Calculated properties

* (101)-oriented alpha-cristobalite SiO$_{2}$ with 4.9 Q3 Si-OH surface sites per nm², band of the O-H stretch of hydrogen-bonded OH bonded to Si (one mode per cell) at the reacting site after the step O-Mo(NMe2)3* → O-MoH(NMe2)2* + MeN=CH2 (earlier: Mo(NMe2)4 binds at O-H and loses NMe2 as HNMe2), 1.6 nm² cell: rev-vdW-DF2 (remark: not checked against measurements; the product may have lower forms) infrared intensity (per cell, field normal to the surface) 240 km/mol